Computed values

[PBE] perovskite caesium calcium fluoride: static dielectric constant = 9.3
[MACE-MPA-0+D3(BJ) (machine-learned potential)] ordered Zr0.5Ti0.5O2 in I41/amd, +0.5% biaxial strain in the (100) plane: volume = 12.6 Å³ per atom